DFT results

According to HSE06 hybrid DFT, Ga2Se3 in #169 (+1% (10-10) biaxial strain, out-of-plane dimension fixed) has an average nearest-neighbor distance ⟨dNN⟩ of 2.388 Å, a minimum first-shell distance around Se of 2.339 Å and a maximum first-shell bond length around selenium of 2.489 Å.
According to HSE06+D3, CO2 in #136 (at 0.5 gigapascals) has a c-axis lattice parameter of 4.747 Å, a volumetric mass density of 1.705 g/cc, an average nearest-neighbor distance ⟨dNN⟩ of 1.162 Å, a minimum first-shell distance around C of 1.162 Å, a maximum first-shell bond length around carbon of 1.162 Å and a volumetric strain of -5.409 %. When CO2 (cubic, Pa-3) at ambient pressure is measured, the density is 1.56 g/cm³ (194 K).
According to M08-SO, BaFeSO6 in #149 has a total magnetic moment per atom of 0.2 Bohr magnetons per atom.
At the r2SCAN meta-GGA level, MnNi6 in #166 shows a calculated bandgap energy of 0.0 eV.